First-principles data

Task: estimate the PBEsol on HSE06 geometries result for Ni incorporated on the Zn sublattice (NiZn) in zinc oxide (charge 0, spin 1, about Cs symmetry, nucleus: Zn with 4 O at 1.97 to 1.98 Å, 3.28 Å from the atom with the most spin, mean of 2 alike).
Answer: quadrupole coupling constant of ⁶⁷Zn 1.61 MHz and spin-up minus spin-down electron count in the atom's Voronoi cell -0.001 electrons